## BaSiF6 in R-3m
diffusion Monte Carlo on cohesion (with LDA's fixed nodes) results
cohesive energy by diffusion Monte Carlo: 5.37 eV per atom

## Al3SiBC4 in R3m, rhombohedral
diffusion Monte Carlo on cohesion (with LDA's fixed nodes) results
cohesive energy by diffusion Monte Carlo: 5.92 eV per atom

## Na2TeI6 in P21/c, monoclinic
diffusion Monte Carlo on cohesion (with LDA's fixed nodes) results
cohesive energy by diffusion Monte Carlo: 2.10 eV per atom

## Y2Zr5O13 in P1, triclinic
diffusion Monte Carlo on cohesion (with LDA's fixed nodes) results
cohesive energy by diffusion Monte Carlo: 7.58 eV per atom

## B2N2Se in P1, triclinic
diffusion Monte Carlo on cohesion (with LDA's fixed nodes) results
cohesive energy by diffusion Monte Carlo: 5.94 eV per atom

## Ba2MgO3 in C2/c
diffusion Monte Carlo on cohesion (with LDA's fixed nodes) results
cohesive energy by diffusion Monte Carlo: 5.12 eV per atom

## SbF3 in Ama2
diffusion Monte Carlo on cohesion (with LDA's fixed nodes) results
cohesive energy by diffusion Monte Carlo: 3.74 eV per atom
expt.: cohesive energy = 352 kcal/mol, or 3.82 eV per atom (298 K)

## Ba2Sr(BO3)2 in C2/m, monoclinic
diffusion Monte Carlo on cohesion (with LDA's fixed nodes) results
cohesive energy by diffusion Monte Carlo: 6.16 eV per atom